α-quartz SiO2 (P3_221), oxygen interstitial paired with tin incorporated on the silicon sublattice, charge +2, spin 1, about C1 symmetry, nucleus: O with 1 O at 1.22 Å, part of the defect and with the most spin / r2SCAN on HSE06 geometries / ¹⁷O quadrupole coupling constant -8.74 MHz / atomic spin population (Voronoi partitioning) 1.137 electrons
monoclinic HfO2 (P2_1/c), nickel incorporated on the hafnium sublattice, charge -2, spin 1, about C1 symmetry, nucleus: O with 3 Hf at 2.10 to 2.19 Å and 1 Ni at 2.20 Å, 2.2 Å from the atom with the most spin / r2SCAN on HSE06 geometries / ¹⁷O quadrupole coupling constant -1.28 MHz / atomic spin population (Voronoi partitioning) 0.033 electrons